Simulation summary

Crystal  Space group  System  Theory  Remark  Hole mass (harmonic mean over directions) [m_e]
Cs2K3AuO2Te  P-4m2  -  DFT-r2SCAN  doubtful  1.852
C6H4BrNO2  P1  at 2 GPa  rVV10  doubtful  2.213